DFT results

* CdIn₂S₂Se₂ (C2, monoclinic), Al-for-In substitution (AlIn) (site 1 of 2), site fraction 1/10: DFT (r2SCAN) substitutional energy -1.0 eV
* Ag₃PS₄ (Pmn2₁, orthorhombic), Se-for-Ag substitution (SeAg) (site 1 of 2), site fraction 1/12: DFT (LDA) (remark: doubtful: it includes the strain energy of another functional's geometry) substitutional energy 1.4 eV
* MnB₂ (P6/mmm, hexagonal), Al-for-B substitution (AlB), site fraction 1/16: PET-OMat-S (machine-learned potential) substitutional energy 3.2 eV
* HfZr2Se3Te3 (P3m1), Bi substituting for Te (site 3 of 3), 1 in 12: rVV10 substitutional energy 1.5 eV
* CuIn₅ (I4/mcm, tetragonal), Fe-for-Cu substitution (FeCu), site fraction 1/4: DFT (r2SCAN) (remark: doubtful) substitutional energy 0.3 eV
* Au₇AgIn₂Sn₂ (C2/m, monoclinic), Sb-for-Sn substitution (SbSn), site fraction 1/4: AM05 (remark: doubtful: it includes the strain energy of another functional's geometry) substitutional energy 0.1 eV
* Sc₄AgZnGa₂ (R3̄m, rhombohedral), Ti-for-Sc substitution (TiSc) (8-fold site), site fraction 1/16: hybrid DFT (HSE06) (remark: doubtful: it includes the strain energy of another functional's geometry) substitutional energy 0.4 eV
* CaY₂HfAs₄ (P2/m, monoclinic), Sc-for-Hf substitution (ScHf), site fraction 1/4: PET-OMat-S (machine-learned potential) substitutional energy -0.3 eV
* VO₂(R), Ti-for-vanadium substitution (Ti_V), site fraction 1/8: DFT (PBEsol) substitutional energy -1.8 eV
* Sc₂AgAl₂ (P4/mbm, tetragonal), Cd-for-Ag substitution (CdAg), site fraction 1/6: DFT (r2SCAN) substitutional energy -0.1 eV
* La4Zn3Si5 (P-6m2), Ag substituting for Zn (site 1 of 2), 1 in 9: mBEEF (remark: doubtful: it includes the strain energy of another functional's geometry) substitutional energy 0.3 eV
* LiLa2FeO6 (R-3), Lu substituting for La, 1 in 8: MS0 (remark: not the ground state; doubtful: it includes the strain energy of another functional's geometry) substitutional energy 0.9 eV